First-principles data

vdW-DF2 run on CO/Nb(110), clean surface, coverage 0.81 per nm², intact finished: shortest bond from adsorbate C to surface Nb = 2.07 Å